First-principles data

formula & symmetry & theory & result \\
\hline
AgVI3 & R3c & r2SCAN+U+rVV10 & bulk modulus 39 GPa \\
Ba3YN3 & Cm & r²SCAN & density 4.67 g/cm³; energy above competing phases 74 meV/atom; cohesive energy 4.45 eV/atom; states at Fermi level 0.36 per eV per atom \\
AlZr2Se6 & P-1 & r2SCAN+rVV10 & volume 25.2 Å³/atom \\
MoRu7 & P-6m2 & linear response in r2SCAN & electron-phonon coupling λ in r2SCAN 0.54 \\